First-principles data

Compound & Symmetry & System & Functional & Theoretical largest eigenvalue gap in the neighborhood of the Fermi level [eV] & Theoretical energy gap between occupied and unoccupied states [eV] \\
\hline
SrGaSiH & P3m1 & Al substituting for Ga, 1 in 9 & HSE06 & 0.979 & 0.979 \\